First-principles data

- hexagonal lanthanum oxide, -1.5% uniaxial strain along [1-100]: HSE theoretical smallest valence-to-conduction band gap at the same k-point 5.406 eV, total energy per atom referenced to zero strain 1.024 meV per atom, uniaxial normal stress (compression negative) -1.321 GPa; vs experiment: La2O3 (C-form, Ia-3): optical gap = 5.6 eV (film, onset of strong absorption, UV absorption edge)
- AgLi4NBr2 (R-3m): PBE0-1/3 theoretical smallest valence-to-conduction band gap at the same k-point 2.865 eV, VRH shear modulus G 17.74 GPa, Young's modulus (Voigt–Reuss–Hill average) 46.47 GPa, C11 66.64 GPa, C12 28.97 GPa, C13 25.48 GPa
- Ca6Se3O2 (C2/m), -0.5% biaxial strain in the (001) plane: GW (G0W0@HSE06) theoretical smallest valence-to-conduction band gap at the same k-point 1.779 eV
- As4SiS8 (F-43m), at 0.5 GPa: r²SCAN theoretical smallest valence-to-conduction band gap at the same k-point 1.923 eV
- Sr2CaSnTe2Se2 (P2/m), +1.2% shear strain between [001] and [010]: HSE12 theoretical smallest valence-to-conduction band gap at the same k-point 2.515 eV
- LiVCoAl (F-43m), +1.2% biaxial strain in the (001) plane: HSE theoretical smallest valence-to-conduction band gap at the same k-point 1.266 eV, total energy per atom referenced to zero strain 3.069 meV per atom, mean biaxial stress (tension positive) 3.518 GPa
- CaSi2O5 (C2/c), on the lattice of CaGe2O5: r2SCANh theoretical smallest valence-to-conduction band gap at the same k-point 5.662 eV
- AlSiP (P3m1), -4.5% uniaxial strain along [0001]: evGW0@PBEsol theoretical smallest valence-to-conduction band gap at the same k-point 2.044 eV
- SnPS3 (R-3): evGW0@PBEsol theoretical smallest valence-to-conduction band gap at the same k-point 2.540 eV
- yttrium oxytelluride (Y2O2Te) (I4/mmm), at 10 GPa: DFT-LDA theoretical smallest valence-to-conduction band gap at the same k-point 2.226 eV
- CaGeTe2 (R-3m): DFT-LDA theoretical smallest valence-to-conduction band gap at the same k-point 1.496 eV
- LiYSe2 (P-3m1): TASK theoretical smallest valence-to-conduction band gap at the same k-point 3.416 eV